DFT results

With HSE06 (partly with r²SCAN force constants) + T-matrix and Boltzmann transport, we obtain for V on Si's site in 4H-SiC (space group P63mc) (4H polytype, quasi-cubic (k) Si site, charge -1, 2 unpaired electrons, no free-carrier scattering, 1e20 defects/cm³) (remark: the same calculation in r2SCAN missed its lab check on dopants that give free carriers; the defect's scattering is probably a little low; leaves out scattering by the defect's spin or reorientation; from a small supercell, whose images affect the defect strongly) a mean phonon-defect scattering rate (2 THz) of 0.22 ns⁻¹, a mean phonon-defect scattering rate (3 THz) of 1.5 ns⁻¹, a mean phonon-defect scattering rate (4 THz) of 9.3 ns⁻¹, a mean phonon-defect scattering rate (6 THz) of 240 ns⁻¹, a mean phonon-defect scattering rate (8 THz) of 92 ns⁻¹ and a mean phonon-defect scattering rate (12 THz) of 66 ns⁻¹.